The (20-21) surface plane of SrNi2In3 (space group No. 191) (no spin) was studied in r2SCAN meta-GGA, where its electron work function equals 3.9 eV. Within r2SCAN meta-GGA, the (110) surface plane of Sm3Ru4Ge13 (space group No. 223) is found to have an electron work function of 4.0 eV. Within r2SCAN meta-GGA, the (111) surface plane of CsCl-type MgPd (space group No. 221) is found to have an electron work function of 4.0 eV. Within r2SCAN meta-GGA, the (101) surface plane of LuZrCo2Si2 (space group No. 11) is found to have an electron work function of 3.3 eV. The (10-10) surface plane of NiAs-type platinum monobismuthide was studied in r²SCAN+rVV10, where its electron work function equals 4.2 eV. Within r2SCAN meta-GGA, the (331) surface plane of Zr3AlSi5 (space group No. 63) is found to have an electron work function of 4.1 eV. Within r2SCAN meta-GGA, the (100) surface of CoGe2 (space group I4/mcm) is found to have an electron work function of 4.7 eV. Within r2SCAN meta-GGA, the (111) surface plane of CsCl-type TiFe (no spin) is found to have an electron work function of 3.7 eV. Within DFT (PBEsol), the (312) surface plane of Sc2Hf2TaSi3 (space group No. 63) is found to have an electron work function of 3.7 eV. Within r2SCAN meta-GGA, the (0001) surface plane of Sc4Zr15N20 (space group No. 166) is found to have an electron work function of 7.3 eV. The (10-13) surface plane of LaZr2N3 (space group No. 164) was studied in r2SCAN meta-GGA, where its electron work function equals 2.1 eV. Within r2SCAN meta-GGA, the (001) surface plane of RaMgSi (space group No. 129) is found to have an electron work function of 1.6 eV. The (0001) surface plane of RhZr2Te6 (space group No. 166) was studied in r2SCAN meta-GGA, where its electron work function equals 4.9 eV. The (0001) surface of Hf3GeB4 (space group P-6m2) was studied in DFT (PBEsol), where its electron work function equals 5.0 eV. Within r2SCAN meta-GGA, the (100) surface plane of ThOs2P2 (space group No. 15) is found to have an electron work function of 3.3 eV. The (13-2) surface plane of Ti5V4C6 (space group No. 11) was studied in r2SCAN meta-GGA, where its electron work function equals 4.0 eV. The (10-17) surface plane of La2Ni2S (space group No. 166) was studied in r2SCAN meta-GGA, where its electron work function equals 2.9 eV. Within r2SCAN meta-GGA, the (0001) surface of NiCu4C4 (space group P-3m1) is found to have an electron work function of 4.3 eV. Within r²SCAN+rVV10, the (310) surface of Os3AsP5 (space group Pmn21) is found to have an electron work function of 5.1 eV. Within r2SCAN meta-GGA, the (100) surface plane of L10 manganese aluminum is found to have an electron work function of 4.1 eV. Within r2SCAN meta-GGA, the (001) surface of Mn2P (space group Pnma) is found to have an electron work function of 4.2 eV. The (041) surface plane of NbW2B (space group No. 63) was studied in r2SCAN meta-GGA, where its electron work function equals 4.4 eV. The (111) surface plane of L12 Cu3Au (space group No. 221) was studied in r2SCAN meta-GGA, where its electron work function equals 4.9 eV. The (31-5) surface plane of WAl3 (space group No. 12) was studied in r2SCAN meta-GGA, where its electron work function equals 4.5 eV.